Simulation summary

Mg$_2$CdZnSe$_4$ (space group #8), (0 1 0) surface, slab thickness = 8.3 Å
functional: HSE06
ionization energy: 6.65 eV

Cd$_7$ZnSeTe$_7$ (space group #160), Va$_{Te}^{0}$ (site 6 of 7), relative to the pure elements, supercell of 48 atoms
functional: r²SCAN+SOC
remark: doubtful: it includes the strain energy of another functional's geometry
E$_{form}$: 2.77 eV

CaWF$_6$ (space group #225)
functional: PET-MAD-S 1.6 (machine-learned potential)
wavenumber of the lowest-lying optical phonon at the Brillouin zone centre (negative if imaginary): 83.72 cm-1

YAgAl$_4$Ge$_2$ (space group #166), (11$\bar{2}$0) surface, slab thickness = 8.4 Å
functional: r²SCAN
surface energy: 1.09 J m⁻²

Zn$_6$S$_2$TeSe$_3$ (space group #1)
functional: vdW-DF-cx
remark: doubtful: it includes the strain energy of another functional's geometry
energy relative to the composition-weighted average of Zn$_3$SSe$_2$ and Zn$_3$STe$_2$ in their Cc forms: 7.720 meV per atom

TaPt$_2$SSe$_5$ (space group #156)
functional: rev-vdW-DF2
density of states within about 0.4 eV of the Fermi energy: 0.271 states/eV per atom

HfSn$_2$GeO$_8$ (space group #8), Hf$_{i}^{0}$, supercell size: 36 atoms
functional: DD-r²SCANH+SOC
calculated largest eigenvalue gap in the neighborhood of the Fermi level: 3.469 eV
calculated energy gap between occupied and unoccupied states: 3.469 eV

Zr$_2$Ni$_{12}$Si$_7$ (space group #147), Sb$_{Si}$ (6-fold site), sublattice concentration 1/14
functional: OFR2
remark: doubtful: it includes the strain energy of another functional's geometry
substitution energy: 1.05 eV

NiAs-type magnesium selenide (space group #194)
functional: HSE06
calculated lowest direct bandgap: 3.401 eV
experimental value: MgSe (zinc blende, F-43m): band gap = 4.05 eV (300 K)

InGa$_2$As$_2$Sb (space group #44), (1 0 0) surface, slab thickness = 4.2 Å
functional: PBEsol+D3(BJ)
calculated lowest direct bandgap: 1.339 eV

Nb2MoCu (space group P4/mmm), neutral Mo-on-Nb antisite, 32-atom cell, from the pure elements
functional: WC
remark: doubtful: it includes the strain energy of another functional's geometry
E$_{form}$: 0.44 eV

TiNi$_2$CuAl$_2$ (space group #38)
functional: EAM (force field)
remark: without LO-TO splitting
ω$_{max}$(Γ): 296 cm-1

Hf2ZrCr2N5 (space group R-3m)
functional: PBEsol
density of states within about 0.4 eV of the Fermi energy: 0.378 states/eV per atom
electron spin polarization in an energy window around E$_F$: 9.92 %
maximum spin magnetic moment on a single atom: 2.150 μ_B

KNaPdS$_2$ (space group #36), (0 1 0) surface, slab thickness = 16.5 Å
functional: HSE06
electron affinity χ: 2.96 eV

BiTeO$_4$ (space group #5), Sn$_{Bi}$ (site 3 of 3), sublattice concentration 1/4
functional: rMS-RPBEl
total spin magnetic moment of the cell: 0.999 μ_B
maximum spin magnetic moment on a single atom: 0.196 μ_B

NbCo$_3$Ni$_3$Al (space group #38), Ge$_{Al}$, sublattice concentration 1/4
functional: SevenNet-0 (machine-learned potential)
substitution energy: 0.69 eV